Sc-Ag-Zn-Cd compound Sc<sub>8</sub>Ag<sub>4</sub>ZnCd<sub>3</sub> [Fmm2]
functional: DFT (r2SCAN)
V/N: 20.5 A^3/atom

VW, (100) film, about 8 Å thick, with Ti for the outermost V
functional: DFT-PBEsol
DOS near E<sub>F</sub> (about ±0.2 eV): 1.234 states/eV per atom

Ti2RhGa3 [P63/mmc], Pb substituting for Ga (11-fold site), 1 in 18
functional: hybrid DFT (HSE06)
DOS near E<sub>F</sub> (about ±0.4 eV): 0.423 states/eV per atom

FeCoPt [Imm2]
functional: DFT-PBEsol
magnetization M: 1.57 μB per atom

ordered InAs<sub>0.5</sub>Sb<sub>0.5</sub> [P4/nmm], nitrogen on the arsenic site, 1 out of 8
functional: DFT (r2SCAN)
cell length a: 5.711 angstrom
unit-cell edge length c: 6.466 angstrom
average distance from the dopant site to its 5 nearest neighbors: 2.439 angstrom
relative change in volume per atom: -1.517 %

AgCu4 [C2/m], (001) surface, 8.2 Å film
functional: rev-vdW-DF2
calculated electronic band gap: 0.00 eV

Zr<sub>3</sub>CuAl<sub>3</sub>Ge<sub>2</sub> (zirconium copper aluminum germanide) [P-62m]
functional: DFT (r2SCAN)
cell length a: 6.802 angstrom
unit-cell edge length c: 3.826 angstrom

SrGe<sub>2</sub>IBr<sub>5</sub> [Cm]
functional: rev-vdW-DF2
excess enthalpy over a mechanical mixture of C2/m SrGe<sub>2</sub>Br<sub>6</sub> and C2/m SrGe<sub>2</sub>I<sub>6</sub>: 0.280 meV per atom